Computed values

Formula & Space group & System & Method & Result \\
\hline
Ir$_8$Fe$_3$ & C2/m & +3.38% shear strain between [001] and [010] & DFT (r2SCAN) & electronic density of states near the Fermi level (within about 0.4 eV) 0.769 states/eV per atom; spin polarization P close to the Fermi level 0.41 %; largest atomic spin magnetic moment 3.197 μ_B \\
V2Pd3 & I4/mmm & -1.5% uniaxial strain along [110] & MEAM (force field) & strain energy E$_s$ 1.069 meV per atom; longitudinal stress in uniaxial tension (+) or compression (−) -1.559 GPa \\